First-principles data

rev-vdW-DF2 predicts that Co(iPr-dad)2 adsorbed on Co/Si-terminated CoSi(100) precovered with 0.6 iPr-dad per nm² (1.56 nm² cell, iPr-dad: 1,4-diisopropyl-1,4-diazabutadiene) has a minimum adsorbate–surface C–Co distance of 2.20 angstrom, a largest C-C bond length inside the adsorbate of 1.53 angstrom, a d<sub>max</sub>(Co-N) within the adsorbate of 1.90 angstrom and a d<sub>max</sub>(C-N) within the adsorbate of 1.48 angstrom.